First-principles data

Compound & Symmetry & Method & Remark & Mixing enthalpy with respect to Pmm2 WMo2CrC4 and Pmm2 TiMo2CrC4 [meV atom⁻¹] \\
\hline
TiWMo4Cr2C8 & Fmm2, No. 42 & mBEEF & doubtful: it includes the strain energy of another functional's geometry & 8.187 \\